DFT results

Within r²SCAN, MgTi6Ru7 (R-3) is found to have a shear modulus μ of 107 GPa and an E-modulus of 275 GPa. Within r²SCAN, a neutral O vacancy in Ba8Lu3HfTa4O24 (Pm-3m) (O-rich) is found to have an energy of formation of 6.92 eV. Within a search for hops corrected in HSE06 (with a learned potential, which alone relaxed some or all structures), Mg3CoO4 (Pm-3m) (ion: O, by: vacancy, directions: 1) (remark: here with no correction for the supercell's size) is found to have a HSE06 migration energy for vacancy-mediated O diffusion along the most favorable pathway of 2.13 eV. InSbO2F4 (P2/c) was studied in r2SCAN+rVV10, where its heat of formation equals -2.29 eV atom⁻¹.